DFT results

## cubic ZnS (110) covered by TaRuSb (110)
r²SCAN+rVV10 with HSE06 band edges results
valence band offset Ev(TaRuSb) − Ev(ZnS): 1.16 eV
conduction band offset Ec(TaRuSb) − Ec(ZnS): -0.994 eV

## MgS (100)/RbLuS2 (10-14) interface
r²SCAN+rVV10 results
interfacial work of separation: 0.475 J/m²
shortest nearest-neighbor distance across the interface: 2.52 Å
dipole potential step across the interface: 0.551 eV

## Ir (001)/baryte-structured BaSO4 (001) stack
r²SCAN+rVV10 results
remark: this method failed a lab check: a work of adhesion's change between two substrates
interfacial work of separation: 0.680 J/m²
Wad (capped at 2γ_metal): 0.676 J/m²
Young's contact angle: 144 °

## CsHgF3 (100)/GaSe (0001) [P63/mmc] interface
r²SCAN+rVV10 results
interfacial work of separation: 0.450 J/m²
shortest nearest-neighbor distance across the interface: 2.83 Å
dipole potential step across the interface: 0.762 eV

## tetragonal BaTiO3 (100) covered by BaMg2Sb2 (0001)
r²SCAN+rVV10 with HSE06 band edges results
valence band offset Ev(BaMg2Sb2) − Ev(BaTiO3): 3.28 eV
conduction band offset Ec(BaMg2Sb2) − Ec(BaTiO3): 1.16 eV

## SrTiO3 (100) covered by BaI2 (100)
r²SCAN+rVV10 with HSE06 band edges results
valence band offset Ev(BaI2) − Ev(SrTiO3): 1.92 eV
conduction band offset Ec(BaI2) − Ec(SrTiO3): 2.48 eV

## HfCuGe2 (P4/nmm)
r2SCAN results
bulk modulus K: 131 GPa

## MoSe2 on PtSTe
r²SCAN+rVV10 results
interlayer binding energy: 16.0 meV/Å²
interface spacing: 3.70 Å
interlayer dipole step: 0.0708 eV

## zinc-blende BN (100) contacted by IrGe (001)
r²SCAN+rVV10 with HSE06 band edges results
remark: this method failed a lab check: a barrier's change between two metals on one substrate
n-SBH: 3.90 eV
p-SBH: 1.90 eV

## Al (111)/Pd5B2 (100) interface
r²SCAN+rVV10 results
interfacial work of separation: 3.87 J/m²
shortest nearest-neighbor distance across the interface: 2.50 Å

## Nb2C (100)/Na2PtO2 (011) interface
r²SCAN+rVV10 results
shortest nearest-neighbor distance across the interface: 2.15 Å
dipole potential step across the interface: 2.70 eV

## NiGeTeO6 (P42nm)
r²SCAN+U results
calculated density: 6.38 g cm⁻³
formation energy with respect to competing phases: -5 meV atom⁻¹

## ScAlN2 (110) [wurtzite (10-10)] contacted by HfC (100), coincidence cell 2
r²SCAN+rVV10 with HSE06 band edges results
remark: this method failed a lab check: a barrier's change between two metals on one substrate
n-SBH: 2.46 eV
p-SBH: 1.75 eV

## YNiSb (110) covered by t-ZrO2 (100)
r²SCAN+rVV10 with HSE06 band edges results
valence band offset Ev(ZrO2) − Ev(YNiSb): -4.55 eV
conduction band offset Ec(ZrO2) − Ec(YNiSb): 0.739 eV

## 1L MoSi2N4 contacted by Nb (100)
r²SCAN+rVV10 with HSE06 band edges results
remark: this method failed a lab check: a barrier's change between two contacts, against spectra
n-SBH: -0.0475 eV
p-SBH: 2.42 eV

## Pnma BaCu2Se2(001) on Pnma YF3(010)
r²SCAN+rVV10 results
interfacial work of separation: 0.454 J/m²
shortest nearest-neighbor distance across the interface: 2.64 Å
dipole potential step across the interface: -0.581 eV